DFT results

When Zr₂Ni₂AlBi (space group I4̄2d) is calculated with r²SCAN, the zz component of the Bi electric-field-gradient tensor in its principal axis system is 7.99 ×10²¹ V/m², the (V_xx − V_yy)/V_zz at the Bi site is 0.00, the Bi quadrupolar coupling constant C_Q (absolute value) is 81.5 MHz and the highest NQR transition frequency for Bi is 13.6 MHz.
When LaZrZn₂ (space group P4/mmm) is calculated with r²SCAN, the zz component of the La electric-field-gradient tensor in its principal axis system is -14.5 ×10²¹ V/m², the (V_xx − V_yy)/V_zz at the La site is 0.00, the La quadrupolar coupling constant C_Q (absolute value) is 72.2 MHz, the highest NQR transition frequency for La is 15.5 MHz, the zz component of the Zr electric-field-gradient tensor in its principal axis system is 8.93 ×10²¹ V/m² and the (V_xx − V_yy)/V_zz at the Zr site is 0.00.
We ran r²SCAN+U on K₂AuPuO₆ (space group I4/mmm) and found that its zz component of the K electric-field-gradient tensor in its principal axis system is -0.45 ×10²¹ V/m², its (V_xx − V_yy)/V_zz at the K site is 0.00, its K quadrupolar coupling constant C_Q (absolute value) is 0.663 MHz and its highest NQR transition frequency for K is 0.332 MHz.
When ZrCu6Zn6 (space group Immm) is calculated with r²SCAN, the zz component of the Zr electric-field-gradient tensor in its principal axis system is 3.59 ×10²¹ V/m², the (V_xx − V_yy)/V_zz at the Zr site is 0.29, the Zr quadrupolar coupling constant C_Q (absolute value) is 15.3 MHz and the highest NQR transition frequency for Zr is 4.51 MHz.
We ran r²SCAN on Au₂TiSn (space group P4/mmm) and found that its zz component of the Ti electric-field-gradient tensor in its principal axis system is -0.30 ×10²¹ V/m², its (V_xx − V_yy)/V_zz at the Ti site is 0.00, its Ti quadrupolar coupling constant C_Q (absolute value) is 1.78 MHz, its highest NQR transition frequency for Ti is 0.382 MHz, its zz component of the Sn electric-field-gradient tensor in its principal axis system is 24.0 ×10²¹ V/m² and its (V_xx − V_yy)/V_zz at the Sn site is 0.00.
We ran r²SCAN on Co₂IrPd (space group P4/mmm) and found that its zz component of the Co electric-field-gradient tensor in its principal axis system is 3.06 ×10²¹ V/m², its (V_xx − V_yy)/V_zz at the Co site is 0.00, its Co quadrupolar coupling constant C_Q (absolute value) is 31.1 MHz, its highest NQR transition frequency for Co is 6.66 MHz, its zz component of the Pd electric-field-gradient tensor in its principal axis system is 3.04 ×10²¹ V/m² and its (V_xx − V_yy)/V_zz at the Pd site is 0.00.
When TaNbVMo (space group Imm2) is calculated with r²SCAN, the zz component of the Ta electric-field-gradient tensor in its principal axis system is -6.75 ×10²¹ V/m², the (V_xx − V_yy)/V_zz at the Ta site is 0.19, the Ta quadrupolar coupling constant C_Q (absolute value) is 518 MHz, the highest NQR transition frequency for Ta is 110 MHz, the zz component of the Nb electric-field-gradient tensor in its principal axis system is -2.47 ×10²¹ V/m² and the (V_xx − V_yy)/V_zz at the Nb site is 0.35.
When Sr2La4Sb3O2 (space group I4/mmm) is calculated with r²SCAN+rVV10, the zz component of the Sr electric-field-gradient tensor in its principal axis system is -5.96 ×10²¹ V/m², the (V_xx − V_yy)/V_zz at the Sr site is 0.00, the Sr quadrupolar coupling constant C_Q (absolute value) is 44.0 MHz, the highest NQR transition frequency for Sr is 7.33 MHz, the zz component of the La electric-field-gradient tensor in its principal axis system is -11.5 ×10²¹ V/m² and the (V_xx − V_yy)/V_zz at the La site is 0.42.
We ran r²SCAN+U on K₃AcPu₂O₉ (space group C2) and found that its zz component of the Ac electric-field-gradient tensor in its principal axis system is -18.3 ×10²¹ V/m² and its (V_xx − V_yy)/V_zz at the Ac site is 0.27.
We ran r²SCAN on Ti3PO (space group Cmcm) and found that its zz component of the P electric-field-gradient tensor in its principal axis system is -1.51 ×10²¹ V/m², its (V_xx − V_yy)/V_zz at the P site is 0.58, its zz component of the O electric-field-gradient tensor in its principal axis system is 2.91 ×10²¹ V/m², its (V_xx − V_yy)/V_zz at the O site is 0.13, its O quadrupolar coupling constant C_Q (absolute value) is 1.80 MHz and its highest NQR transition frequency for O is 0.539 MHz.
When LaSc₂Zn₉ (space group R3̄m) is calculated with r²SCAN, the zz component of the Sc electric-field-gradient tensor in its principal axis system is 0.16 ×10²¹ V/m², the (V_xx − V_yy)/V_zz at the Sc site is 0.00, the Sc quadrupolar coupling constant C_Q (absolute value) is 0.876 MHz and the highest NQR transition frequency for Sc is 0.188 MHz.
We ran r²SCAN on RaBPO5 (space group P3221) and found that its zz component of the Ra electric-field-gradient tensor in its principal axis system is -23.3 ×10²¹ V/m², its (V_xx − V_yy)/V_zz at the Ra site is 0.13, its zz component of the B electric-field-gradient tensor in its principal axis system is -0.85 ×10²¹ V/m², its (V_xx − V_yy)/V_zz at the B site is 0.62, its B quadrupolar coupling constant C_Q (absolute value) is 0.838 MHz and its highest NQR transition frequency for B is 0.445 MHz.
When Pd₅AgAs₂ (space group Immm) is calculated with r²SCAN, the zz component of the Ag electric-field-gradient tensor in its principal axis system is 4.41 ×10²¹ V/m², the (V_xx − V_yy)/V_zz at the Ag site is 0.24, the zz component of the As electric-field-gradient tensor in its principal axis system is -11.2 ×10²¹ V/m², the (V_xx − V_yy)/V_zz at the As site is 0.64, the As quadrupolar coupling constant C_Q (absolute value) is 83.8 MHz and the highest NQR transition frequency for As is 44.7 MHz.
We ran r²SCAN on Sr₂Ag₂Sn₃ (space group C2/m) and found that its zz component of the Sr electric-field-gradient tensor in its principal axis system is 1.96 ×10²¹ V/m², its (V_xx − V_yy)/V_zz at the Sr site is 0.41, its Sr quadrupolar coupling constant C_Q (absolute value) is 14.4 MHz, its highest NQR transition frequency for Sr is 2.37 MHz, its zz component of the Ag electric-field-gradient tensor in its principal axis system is -2.84 ×10²¹ V/m² and its (V_xx − V_yy)/V_zz at the Ag site is 0.23.
When Nb3GaCN (space group P-3m1) is calculated with r²SCAN, the zz component of the N electric-field-gradient tensor in its principal axis system is -0.14 ×10²¹ V/m², the (V_xx − V_yy)/V_zz at the N site is 0.00, the N quadrupolar coupling constant C_Q (absolute value) is 0.069 MHz and the highest NQR transition frequency for N is 0.052 MHz.
We ran r²SCAN on Sc₄GaSnN₂ (space group P6̄m2) and found that its zz component of the N electric-field-gradient tensor in its principal axis system is 0.26 ×10²¹ V/m², its (V_xx − V_yy)/V_zz at the N site is 0.00, its N quadrupolar coupling constant C_Q (absolute value) is 0.127 MHz and its highest NQR transition frequency for N is 0.096 MHz.
When La₈RhAg₂ (space group C2/m) is calculated with r²SCAN, the zz component of the Rh electric-field-gradient tensor in its principal axis system is 17.7 ×10²¹ V/m², the (V_xx − V_yy)/V_zz at the Rh site is 0.65, the zz component of the Ag electric-field-gradient tensor in its principal axis system is 5.18 ×10²¹ V/m² and the (V_xx − V_yy)/V_zz at the Ag site is 0.14.
When BaSc₂Pd₉ (space group R3̄m) is calculated with r²SCAN, the zz component of the Ba electric-field-gradient tensor in its principal axis system is 4.61 ×10²¹ V/m², the (V_xx − V_yy)/V_zz at the Ba site is 0.00, the Ba quadrupolar coupling constant C_Q (absolute value) is 26.3 MHz, the highest NQR transition frequency for Ba is 13.2 MHz, the zz component of the Sc electric-field-gradient tensor in its principal axis system is 0.50 ×10²¹ V/m² and the (V_xx − V_yy)/V_zz at the Sc site is 0.00.
We ran r²SCAN on CsSrCdF₆ (space group Imma) and found that its zz component of the Cs electric-field-gradient tensor in its principal axis system is 4.05 ×10²¹ V/m², its (V_xx − V_yy)/V_zz at the Cs site is 0.02, its Cs quadrupolar coupling constant C_Q (absolute value) is 0.336 MHz, its highest NQR transition frequency for Cs is 0.072 MHz, its zz component of the Sr electric-field-gradient tensor in its principal axis system is -8.58 ×10²¹ V/m² and its (V_xx − V_yy)/V_zz at the Sr site is 0.14.
When AlSbO₄ (aluminium antimonate) (space group Pnc2) is calculated with r²SCAN, the zz component of the Al electric-field-gradient tensor in its principal axis system is 0.60 ×10²¹ V/m², the (V_xx − V_yy)/V_zz at the Al site is 0.71, the Al quadrupolar coupling constant C_Q (absolute value) is 2.14 MHz, the highest NQR transition frequency for Al is 0.593 MHz, the zz component of the Sb electric-field-gradient tensor in its principal axis system is -12.3 ×10²¹ V/m² and the (V_xx − V_yy)/V_zz at the Sb site is 0.38.
We ran r²SCAN on La₃AgAl₃Si₂ (space group P6̄2m) and found that its zz component of the Al electric-field-gradient tensor in its principal axis system is 0.98 ×10²¹ V/m², its (V_xx − V_yy)/V_zz at the Al site is 0.88, its Al quadrupolar coupling constant C_Q (absolute value) is 3.49 MHz, its highest NQR transition frequency for Al is 0.940 MHz, its zz component of the Si electric-field-gradient tensor in its principal axis system is -5.30 ×10²¹ V/m² and its (V_xx − V_yy)/V_zz at the Si site is 0.00.
We ran r²SCAN on BaSrIn₂Ge₂ (space group P3̄m1) and found that its zz component of the Ba electric-field-gradient tensor in its principal axis system is 2.21 ×10²¹ V/m², its (V_xx − V_yy)/V_zz at the Ba site is 0.00, its Ba quadrupolar coupling constant C_Q (absolute value) is 12.6 MHz, its highest NQR transition frequency for Ba is 6.32 MHz, its zz component of the Sr electric-field-gradient tensor in its principal axis system is 1.67 ×10²¹ V/m² and its (V_xx − V_yy)/V_zz at the Sr site is 0.00.
When Hf₂ZrAgN (space group P4/mmm) is calculated with r²SCAN, the zz component of the Hf electric-field-gradient tensor in its principal axis system is -35.1 ×10²¹ V/m², the (V_xx − V_yy)/V_zz at the Hf site is 0.06, the Hf quadrupolar coupling constant C_Q (absolute value) is 2864 MHz, the highest NQR transition frequency for Hf is 614 MHz, the zz component of the Zr electric-field-gradient tensor in its principal axis system is -13.0 ×10²¹ V/m² and the (V_xx − V_yy)/V_zz at the Zr site is 0.00.
When AcCoH₆ (space group R3̄m) is calculated with r²SCAN, the zz component of the Ac electric-field-gradient tensor in its principal axis system is 14.7 ×10²¹ V/m², the (V_xx − V_yy)/V_zz at the Ac site is 0.00, the zz component of the Co electric-field-gradient tensor in its principal axis system is -2.61 ×10²¹ V/m², the (V_xx − V_yy)/V_zz at the Co site is 0.00, the Co quadrupolar coupling constant C_Q (absolute value) is 26.6 MHz and the highest NQR transition frequency for Co is 5.69 MHz.
When Fr₂KYF₆ (space group Fm3̄m) is calculated with r²SCAN, the zz component of the Fr electric-field-gradient tensor in its principal axis system is 0.00 ×10²¹ V/m², the zz component of the K electric-field-gradient tensor in its principal axis system is 0.00 ×10²¹ V/m², the zz component of the Y electric-field-gradient tensor in its principal axis system is 0.00 ×10²¹ V/m², the zz component of the F electric-field-gradient tensor in its principal axis system is 0.153 ×10²¹ V/m² and the (V_xx − V_yy)/V_zz at the F site is 0.00.
We ran r²SCAN+U on CsFeP₂O₇ (cesium iron(III) diphosphate) (space group P2₁/c) and found that its zz component of the Cs electric-field-gradient tensor in its principal axis system is -8.28 ×10²¹ V/m², its (V_xx − V_yy)/V_zz at the Cs site is 0.96, its Cs quadrupolar coupling constant C_Q (absolute value) is 0.686 MHz, its highest NQR transition frequency for Cs is 0.132 MHz, its zz component of the Fe electric-field-gradient tensor in its principal axis system is -0.88 ×10²¹ V/m² and its (V_xx − V_yy)/V_zz at the Fe site is 0.22.
When MoO(AsO₄) (space group P4/n) is calculated with r²SCAN+U+rVV10, the zz component of the Mo electric-field-gradient tensor in its principal axis system is 19.3 ×10²¹ V/m², the (V_xx − V_yy)/V_zz at the Mo site is 0.00, the Mo quadrupolar coupling constant C_Q (absolute value) is 10.3 MHz, the highest NQR transition frequency for Mo is 3.09 MHz, the zz component of the As electric-field-gradient tensor in its principal axis system is 1.87 ×10²¹ V/m² and the (V_xx − V_yy)/V_zz at the As site is 0.01.
When SrPdGeSi2 (space group I4mm) is calculated with r²SCAN, the zz component of the Si electric-field-gradient tensor in its principal axis system is 4.57 ×10²¹ V/m² and the (V_xx − V_yy)/V_zz at the Si site is 0.38.
When Sr₂Ag₄GeSb₃ (space group P4̄m2) is calculated with r²SCAN+rVV10, the zz component of the Sr electric-field-gradient tensor in its principal axis system is 2.11 ×10²¹ V/m², the (V_xx − V_yy)/V_zz at the Sr site is 0.18, the Sr quadrupolar coupling constant C_Q (absolute value) is 15.6 MHz, the highest NQR transition frequency for Sr is 2.59 MHz, the zz component of the Ge electric-field-gradient tensor in its principal axis system is -16.9 ×10²¹ V/m² and the (V_xx − V_yy)/V_zz at the Ge site is 0.00.
When Ti₂FeB₂ (space group P4/mbm) is calculated with r²SCAN, the zz component of the Ti electric-field-gradient tensor in its principal axis system is -2.50 ×10²¹ V/m², the (V_xx − V_yy)/V_zz at the Ti site is 0.20, the Ti quadrupolar coupling constant C_Q (absolute value) is 14.9 MHz, the highest NQR transition frequency for Ti is 3.18 MHz, the zz component of the Fe electric-field-gradient tensor in its principal axis system is 2.80 ×10²¹ V/m² and the (V_xx − V_yy)/V_zz at the Fe site is 0.07.
We ran r²SCAN on YIn2 (space group P6/mmm) and found that its zz component of the Y electric-field-gradient tensor in its principal axis system is -5.22 ×10²¹ V/m², its (V_xx − V_yy)/V_zz at the Y site is 0.00, its zz component of the In electric-field-gradient tensor in its principal axis system is 4.10 ×10²¹ V/m², its (V_xx − V_yy)/V_zz at the In site is 0.00, its In quadrupolar coupling constant C_Q (absolute value) is 76.5 MHz and its highest NQR transition frequency for In is 12.7 MHz.
When CaAgCu₂F₈ (space group I4̄) is calculated with r²SCAN+U, the zz component of the Ag electric-field-gradient tensor in its principal axis system is -28.7 ×10²¹ V/m², the (V_xx − V_yy)/V_zz at the Ag site is 0.00, the zz component of the Ca electric-field-gradient tensor in its principal axis system is 3.93 ×10²¹ V/m², the (V_xx − V_yy)/V_zz at the Ca site is 0.00, the Ca quadrupolar coupling constant C_Q (absolute value) is 3.88 MHz and the highest NQR transition frequency for Ca is 0.831 MHz.